crystal	symmetry	case	method	remark	result
CsLiGeF6	P312	(0001) in-plane biaxial strain of -3%	HISS	without LO-TO splitting	highest zone-center phonon frequency 644 cm-1
ordered Sc0.5In0.25Al0.25N	C2/m	-0.8% [100] uniaxial strain	rVV10	-	calculated smallest direct gap 1.865 eV
Mg4NbBiN6	Cm	-	GGA-PBEsol	doubtful: two programs disagree under PBEsol	formation energy -0.58 eV/atom
WHfNbO6	P312	fixed WHfTiO6 cell	GGA-PBEsol	-	mean distance to the nearest neighbour 1.985 Å; mean distance from the Nb site to its 6 nearest neighbours 2.038 Å
RuIr	P-6m2	-	GGA-PBEsol	-	phonon-limited resistivity at 300 K 8.0 μΩ cm
Al2PSbO8	Cmmm	-	r²SCAN	-	formation energy -2.40 eV/atom
Mg2LaZn2	I4/mmm	(110) in-plane biaxial strain of -3%	r2SCAN+SOC	-	density of states within about 0.2 eV of the Fermi level 0.795 states/eV per atom; mean in-plane stress, positive in tension -3.180 GPa
Ni5Cu	P4/mmm	-	BEEF-vdW	-	density of states within about 0.2 eV of the Fermi level 1.532 states/eV per atom; spin polarisation near the Fermi level -76.15 %; largest spin moment on one atom 0.662 μB
InAg4Sn	C2/m	-	PBEsol+SOC	-	density of states within about 0.2 eV of the Fermi level 0.296 states/eV per atom
ordered Zn2BiI0.5Br0.5	I-4	-	HLE17	-	hole mass (harmonic mean over directions) 1.725 m_e
Al3PAs2	I-4m2	+2% biaxial strain in the (001) plane	PBEsol+D3	-	volume 22.2 Å³/atom
ceria (CeO2)	-	+3% [001]/[110] shear strain	GGA-PBEsol	-	energy relative to the unstrained cell 2.210 meV/atom; shear stress 1.806 GPa
SrCu3Si2	P6/mmm	-	GGA-PBEsol	-	lowest optical phonon at the zone centre (negative if imaginary) 95.01 cm⁻¹; resistivity from phonons at 300 K (in the basal plane) 19.96 μΩ cm; resistivity from phonons at 300 K (along c) 12.12 μΩ cm; electron-phonon coupling constant λ 0.473; electrons' mean free path at 300 K 7.378 nm
Mg4SO3	Amm2	-	r²SCAN	-	volume 14.7 Å³/atom
Pb3ZnS2Se2	R3m	-	HISS	-	mean electron effective mass 0.31 m_e
Cs2HgPo2	C2/m	+1.5% uniaxial deformation along [001], cell otherwise fixed	GGA-PBEsol	-	mean electronic relative permittivity 5.936
WAu3	P63/mmc	-	GGA-PBEsol	-	volume 16.7 Å³/atom
NaScBi2O6	R3	+3% biaxial strain in the (0001) plane, other dimensions held	r2SCAN+D3(BJ)	doubtful	mean electronic relative permittivity 6.198; long-wavelength refractive index (mean over directions) 2.490
ordered CaS0.5Se0.5	P-4m2	-	DD-RSH-CAM	-	calculated smallest direct gap 5.012 eV
CaZn2SeO6	R-3	fixed CaZn2TeO6 cell	r2SCAN+D3(BJ)	without LO-TO splitting	highest zone-center phonon frequency 679 cm-1
Zn2Cd4SeTe5	P3m1	(0001) in-plane biaxial strain of -1.5%	r2SCAN50	-	calculated band gap 3.65 eV
Ga3Al2N2Sb3	I-4m2	-	r²SCAN	-	density 5.403 g/cm³; mean distance to the nearest neighbour 2.268 Å; lattice constant a 3.794 Å; lattice constant c 28.04 Å; mean distance from the Sb site to its 4 nearest neighbours 2.596 Å
Pb4SnSe2Te3	R3m	-1.5% biaxial strain in the (0001) plane	r²SCAN	-	calculated smallest direct gap 0.601 eV
Sr2NaO2Br	R-3m	-	GGA-PBEsol	without LO-TO splitting	highest zone-center phonon frequency 451 cm-1